Calculated properties

1. amorphous In-Ga-Zn-O (In:Ga:Zn = 3:1:1), In atom (neighbours O at 2.08, 2.12, 2.22 and 2.33 Å; nearest metal Zn at 3.25 Å; 2.24 Å from the defect) with the most spin in its sphere at an O vacancy (charge +1; the missing O was bonded to 4 In; nearest metals In at 2.2 Å, In at 2.2 Å, In at 2.3 Å, In at 2.3 Å and Ga at 3.8 Å): DFT-r2SCAN (remark: not checked against measurements; a learned potential made the glass; it may ionize in a larger cell; this method's Ga and In couplings were 30 to 70% too small in two measured radicals; the isotropic part lacks core polarization; this form is never the stable one in HSE06) ¹¹⁵In Fermi contact hyperfine coupling 3862 MHz, A$_{min}$(¹¹⁵In) (hyperfine principal value of smallest magnitude) 3770 MHz, ¹¹⁵In hyperfine interaction along the principal axis of second-strongest coupling 3774 MHz, ¹¹⁵In hyperfine interaction along the principal axis of strongest coupling 4040 MHz
2. a-InGaZnO$_{4}$, In atom (neighbours O at 2.06, 2.13, 2.17, 2.19, 2.21 and 2.43 Å; nearest metal Ga at 3.02 Å; 4.19 Å from the defect) at an O vacancy (charge +1; the missing O was bonded to 1 Ga and 3 Zn; nearest metals Ga at 1.6 Å, Zn at 2.0 Å, Zn at 2.7 Å, Zn at 2.8 Å and Ga at 3.6 Å): DFT-r2SCAN (remark: not checked against measurements; a learned potential made the glass; this method's Ga and In couplings were 30 to 70% too small in two measured radicals; the isotropic part lacks core polarization; this form is never the stable one in HSE06) ¹¹⁵In Fermi contact hyperfine coupling 24.4 MHz, A$_{min}$(¹¹⁵In) (hyperfine principal value of smallest magnitude) 23.0 MHz, ¹¹⁵In hyperfine interaction along the principal axis of second-strongest coupling 23.7 MHz, ¹¹⁵In hyperfine interaction along the principal axis of strongest coupling 26.5 MHz
3. amorphous In-Ga-Zn-O (In:Ga:Zn = 1:3:2), In atom (neighbours O at 2.04, 2.08, 2.08, 2.24 and 2.25 Å; nearest metal Ga at 3.06 Å; 5.02 Å from the defect) at an O vacancy (charge +1; the missing O was bonded to 3 Ga; nearest metals Ga at 1.7 Å, Ga at 1.8 Å, Ga at 1.9 Å, Zn at 3.5 Å and Zn at 3.5 Å): DFT-r2SCAN (remark: not checked against measurements; a learned potential made the glass; this method's Ga and In couplings were 30 to 70% too small in two measured radicals; the isotropic part lacks core polarization; this form is never the stable one in HSE06) ¹¹⁵In Fermi contact hyperfine coupling 73.1 MHz, A$_{min}$(¹¹⁵In) (hyperfine principal value of smallest magnitude) 70.5 MHz, ¹¹⁵In hyperfine interaction along the principal axis of second-strongest coupling 71.1 MHz, ¹¹⁵In hyperfine interaction along the principal axis of strongest coupling 77.7 MHz
4. amorphous In-Ga oxide (In:Ga = 3:1), In atom (neighbours O at 2.10, 2.11, 2.12, 2.15 and 2.22 Å; nearest metal In at 3.16 Å; 2.55 Å from the defect) at an O vacancy (charge +1; the missing O was bonded to 4 In; nearest metals In at 2.0 Å, In at 2.3 Å, In at 2.6 Å, In at 3.4 Å and In at 3.9 Å): DFT-r2SCAN (remark: not checked against measurements; a learned potential made the glass; it may ionize in a larger cell; this method's Ga and In couplings were 30 to 70% too small in two measured radicals; the isotropic part lacks core polarization; this form is never the stable one in HSE06) ¹¹⁵In Fermi contact hyperfine coupling 237 MHz, A$_{min}$(¹¹⁵In) (hyperfine principal value of smallest magnitude) 226 MHz, ¹¹⁵In hyperfine interaction along the principal axis of second-strongest coupling 226 MHz, ¹¹⁵In hyperfine interaction along the principal axis of strongest coupling 258 MHz